First-principles data

Compound, Symmetry, Functional, Remark, Volume [Å³ per atom]
YFe3GaBi, P-6m2, SevenNet-l3i5 (machine-learned potential), not the ground state, 19.0